Calculations on the (110) surface of TiGeSi [F222] (6.4 Å film) with SevenNet-l3i5 (machine-learned potential) yield a surface energy of 1.54 J/m².